DFT results

[r2SCAN-D4//ωB97X-D3(BJ)] pre-reactive complex for the protonolysis reaction W(NH2)3Br2 + NH3 → W(NH2)4Br + HBr in the gas phase, in the doublet electronic state (remark: not checked against measurements; strong spin-orbit coupling is left out): ΔH(298 K) relative to separated reactants = -62.0 kJ/mol
[r2SCAN] amorphous In-Ga oxide (In:Ga = 1:2), O atom (bonded to 2 In and 1 Ga at 1.86 to 2.10 Å), defect-free, quenched sample 3 (remark: such values missed their lab check; a learned potential made the glass): ¹⁷O quadrupolar coupling constant C_Q = 6.11 MHz, quadrupolar asymmetry = 0.66
[transition-state theory on RPBE with PBEsol's prefactor] In monomer on Mo(100) (remark: the same calculation in r2SCAN+rVV10 missed its lab check on barriers): site-to-site jump frequency per path along the easiest direction at 25 °C = 33 s⁻¹, site-to-site jump frequency per path along the easiest direction at 100 °C = 5500 s⁻¹, site-to-site jump frequency per path along the easiest direction at 250 °C = 1.9e+06 s⁻¹, site-to-site jump frequency per path along the easiest direction at 400 °C = 4.7e+07 s⁻¹
[r2SCAN] amorphous In-Ga-Zn oxide (In:Ga:Zn = 2:3:1), O atom (bonded to 1 In and 2 Ga at 1.83 to 2.58 Å), defect-free, quenched sample 8 (remark: such values missed their lab check; a learned potential made the glass): ¹⁷O quadrupolar coupling constant C_Q = 4.75 MHz, quadrupolar asymmetry = 0.65
[PBE0-D3(BJ)/SMD//B3LYP-D4 with no outer waters] aqueous conversion of [V(C6H5O7)(H2O)3] (octahedral, triplet, ligand bound by 1 alcohol O and 2 carboxyl O, protonated at carboxyl O) to [V(C6H5O7)(H2O)4] (capped trigonal prismatic, triplet, ligand bound by 1 alcohol O and 2 carboxyl O, protonated at carboxyl O), balanced by liquid water; ligand, in any protonation state: citrate (remark: not checked against measurements): standard Gibbs energy change at 25 °C = 37.7 kJ/mol
[HSE06] 3C-SiC (F-43m), B on C's site next to B on C's site, 3C polytype, charge -1, spin 1/2, about C2v symmetry, nucleus: B with 4 Si at 1.92 to 1.97 Å, part of the defect and with the most spin, mean of 2 alike (remark: in a test radical the isotropic part was over 25% off the all-electron value): smallest-magnitude principal value of the ¹¹B hyperfine tensor = 5.03 MHz, principal ¹¹B hyperfine coupling constant with the second-largest absolute value = 5.82 MHz, ¹¹B hyperfine tensor eigenvalue of largest magnitude = 57.1 MHz, core-polarization correction to the ¹¹B Fermi-contact hyperfine coupling = -22.3 MHz
[HSE06] H interstitial (H_i) near the interface, o-Hf0.5Zr0.5O2(100) on a-Al2O3, 0.1 Å into the amorphous Al2O3 from interface 1, bonded to 1 O at charge +1, bonded to 2 Al at charge -1, Fermi level at the VBM of orthorhombic Hf0.5Zr0.5O2, against H2 molecules (remark: one site in one model; its depth differs with its charge; not checked against measurements): E^f (q = -1) = 4.98 eV
[r2SCAN] amorphous In-Zn mixed oxide with a molar In-to-Zn ratio of 1:5, O atom (bonded to 4 Zn; 3.16 Å from the defect) at an O vacancy (charge +2; the missing O was bonded to 1 In and 3 Zn; nearest metals Zn at 1.7 Å, Zn at 1.9 Å, Zn at 2.5 Å, In at 2.7 Å and Zn at 3.3 Å) (remark: such values missed their lab check; a learned potential made the glass; includes a lasting rearrangement of the glass; the sign means little, as η is near 1): ¹⁷O quadrupolar coupling constant C_Q = 3.09 MHz, quadrupolar asymmetry = 0.99